Calculated properties

Calculations on hexagonal CoPdNi6 (P-6m2) with OFR2 yield a density of states within about 0.2 eV of the Fermi energy of 1.661 states/eV per atom, a spin polarization P close to the Fermi level of -79.97 % and a maximum local spin moment of 1.865 μB.
With r²SCAN+D3(BJ)-ATM, we obtain for monoclinic Ge2H4O2SSe (Pc) (at 4 GPa) a V/N of 13 A^3/atom.
With rev-vdW-DF2, we obtain for monoclinic TaNbS4 (P2/m) a n at 193 nm of 2.116 and a k at 193 nm of 2.202.
With DFT-r2SCAN, we obtain for triclinic ZnSnGePAs (P1) (-1% biaxial strain in the (001) plane) a longest Sn–X distance (X = first-shell neighbor) of 2.673 Å and an out-of-plane strain ε⊥ for the (001) orientation of 0.525 %.